First-principles data

BLYP run on AlCo8(110) surface (I4/mmm), slab thickness = 10.5 Å finished: net magnetic moment = 1.36 μB/atom